DFT results

Sc2PtAs (No. 38) / r²SCAN / scandium 3d density of states at the Fermi energy per eV per scandium atom 0.50 / platinum 5d density of states at the Fermi energy per eV per platinum atom 0.11 / arsenic 4s density of states at the Fermi energy per eV per arsenic atom 0.005 / arsenic 4p density of states at the Fermi energy per eV per arsenic atom 0.053
LiSrTmCl6 (No. 163) / r2SCAN+rVV10 / Sr quadrupolar coupling constant C_Q (absolute value) 3.30 MHz / frequency of the uppermost Sr NQR line 0.549 MHz / electric field gradient (EFG) V_zz at chlorine nuclei 3.94 ×10²¹ V/m² / (V_xx − V_yy)/V_zz at the Cl site 0.99 / Cl quadrupolar coupling constant C_Q (absolute value) 7.78 MHz / frequency of the uppermost Cl NQR line 4.48 MHz